DFT results

Crystal	Space group	System	Method	Result
ordered Hf0.5Zr0.5O2	Cmmm, No. 65	zinc replacing zirconium (Zn_{Zr})	DD-RSH-CAM	transition level above valence band (+3/+2) 1.57 eV; transition level below conduction band (+3/+2) 4.89 eV; transition level above valence band (+2/-1) 1.75 eV; transition level below conduction band (+2/-1) 4.70 eV; transition level above valence band (-1/-2) 1.75 eV; transition level below conduction band (-1/-2) 4.70 eV
wurtzite GaN	-	antimony replacing nitrogen (Sb_{N}), net spin 1 μB at charge +1 and 0 μB at charge 0	DFT-HSE06	transition level above valence band (+1/0) 0.96 eV; transition level below conduction band (+1/0) 2.25 eV